First-principles data

| Formula | System | Theory | Remark | Result |
|---|---|---|---|---|
| tetragonal (P4mm) PbTiO3(001) sandwiched between SrO-terminated SrRuO3(001) electrodes under short-circuit conditions | 17 cation planes thick, ending in TiO2, cubic perovskite SrRuO3 strained to fit the film, abrupt single-domain model, with Al in place of all the outermost cations at its top interface, polarized toward the top interface, planes counted from the interface that the polarization points away from | r2SCAN+rVV10 | not checked against measurements | polar cation–anion off-centring along the film normal in cation layer 1 0.31 angstrom; polar cation–anion off-centring along the film normal in cation layer 2 0.36 angstrom; polar cation–anion off-centring along the film normal in cation layer 3 0.29 angstrom; polar cation–anion off-centring along the film normal in cation layer 4 0.37 angstrom; polar cation–anion off-centring along the film normal in cation layer 5 0.29 angstrom; polar cation–anion off-centring along the film normal in cation layer 6 0.37 angstrom |
| zero-bias MIM junction of FE Hf0.5Zr0.5O2(111) (Pca2_1) with Ru(0001) on both sides | 6 cation planes thick, ordered alloy, hcp Ru strained to fit the film, abrupt single-domain model, polarization counted from cubic fluorite, with La in place of all the outermost cations and 1/2 O removed for each outermost cation at its top interface, polarized toward the top interface, planes counted from the interface that the polarization points away from | r2SCAN+rVV10 | not checked against measurements | polar cation–anion off-centring along the film normal in cation layer 1 0.16 angstrom; polar cation–anion off-centring along the film normal in cation layer 2 0.19 angstrom; polar cation–anion off-centring along the film normal in cation layer 3 0.18 angstrom; polar cation–anion off-centring along the film normal in cation layer 4 0.17 angstrom; polar cation–anion off-centring along the film normal in cation layer 5 0.19 angstrom |
| (0001)-oriented wurtzite Al0.67Sc0.33N between shorted (111)-oriented platinum electrodes | 8 cation planes thick, ordered alloy with zigzag chains of the rarer cation, fcc Pt strained to fit the film, abrupt single-domain model, with Si in place of all the outermost cations at its top interface, polarized toward the top interface, planes counted from the interface that the polarization points away from | r2SCAN+rVV10 | not checked against measurements; an electrode reconstructed | polar cation–anion off-centring along the film normal in cation layer 1 0.44 angstrom; polar cation–anion off-centring along the film normal in cation layer 2 0.52 angstrom; polar cation–anion off-centring along the film normal in cation layer 3 0.52 angstrom; polar cation–anion off-centring along the film normal in cation layer 4 0.52 angstrom; polar cation–anion off-centring along the film normal in cation layer 5 0.51 angstrom; polar cation–anion off-centring along the film normal in cation layer 6 0.51 angstrom |
| a shorted capacitor of wurtzite AlN (0001) between N-ended NbN(111) electrodes | 8 cation planes thick, rock-salt NbN strained to fit the film, abrupt single-domain model, planes counted from the interface that the polarization points away from | r2SCAN+rVV10 | not checked against measurements; an electrode reconstructed | polar cation–anion off-centring along the film normal in cation layer 1 0.52 angstrom; polar cation–anion off-centring along the film normal in cation layer 2 0.57 angstrom; polar cation–anion off-centring along the film normal in cation layer 3 0.57 angstrom; polar cation–anion off-centring along the film normal in cation layer 4 0.57 angstrom; polar cation–anion off-centring along the film normal in cation layer 5 0.57 angstrom; polar cation–anion off-centring along the film normal in cation layer 6 0.57 angstrom |